Computed values

crystal; space group; case; method; result
yttrium scandium indium nitride YSc3InN5; R3m; (0001) plane strained biaxially by +1.2%; SevenNet-0 (machine-learned potential); atomic volume 12.6 Å³ per atom
ScVNi2 intermetallic; P4/mmm; -; GGA-PBEsol; ΔEf -0.22 eV per atom